Relaxed structures from a DFT study of the gas-phase insertion RhCl(CO)2 + SiHCl → Rh(SiHCl2)(CO)2

They can include metastable forms and fragments. Learned potentials proposed many of the starting structures.

The reactants' complex (2 C, 2 Cl, 1 H, 2 O, 1 Rh and 1 Si atoms, singlet), relaxed in ωB97X-D3(BJ):
9
pbc="F F F"
Rh 0.032 0.014 -0.361
C -0.76 1.691 -0.365
O -1.23 2.728 -0.356
C -1.283 -0.746 -1.52
O -2.058 -1.199 -2.214
Cl 1.361 -1.933 -0.098
Si 2.101 -0.491 1.441
H 1.22 0.778 0.585
Cl 0.617 -0.841 2.889
